[one-shot HSE06 on r²SCAN+rVV10 orbitals and geometries] a free-standing (110) film of 4 cation layers cut from non-polar orthorhombic (Pbcn) HfO2, indexed on a 4.9 × 5.7 × 5.2 Å cell, with 3 H2O taken up on each face per 39 Å² cell (remark: the same calculation in r2SCAN+rVV10 missed its lab check): specific surface energy (mean of both faces, relative to the crystal and free H2O at 0 K) = -0.24 J m⁻², average adsorption energy E_ads per H₂O molecule, referenced to the clean slab (negative if favourable) = -1.395 eV
[r²SCAN+rVV10] substrate-free Hf₀.₅Zr₀.₅O₂ film with a thickness of 4 cation layers, cut parallel to the (101) plane of the polar Pca21 crystal, spontaneous polarization along c, Hf and Zr on alternating atomic planes, 1 F⁻ per 37 Å² added at the positive surface with an equal number of O exchanged for F at the negative one (remark: not checked against measurements): specific surface energy (mean of both faces, relative to the crystal and free HF and H2O at 0 K) = 1.26 J m⁻², E_rel w.r.t. bulk monoclinic P21/c, HF(g) and H₂O(g) at 0 K = 760.6 meV per cation, energy of the parent bulk crystal relative to the bulk monoclinic (P21/c) phase = 38.7 meV per cation, ΔE per added surface charge pair vs. the bare slab (HF consumed, H₂O released, ΔE < 0 is favorable) = -3.749 eV, difference in vacuum energy level, positively poled face minus negatively poled face = -0.94 eV, Δ(E_vac − E_VBM) relative to the bare film (bulk VBM, mean of the two faces) = 1.29 eV
[HSE06 on r²SCAN+rVV10 geometries] a free-standing (110) film of 6 cation layers cut from tetragonal (P42/nmc) ZrO2, indexed on a 3.6 × 3.6 × 5.2 Å cell, at +3% biaxial strain, bare, held to its symmetry (remark: not checked against measurements; keeps its phase only while its symmetry is held): specific surface energy (mean of both faces, relative to the equally strained crystal) = 1.98 J m⁻², total energy minus that of the strain-free bulk P21/c structure = 752.1 meV per cation, absolute vacuum-level difference between the two surfaces = 0.00 eV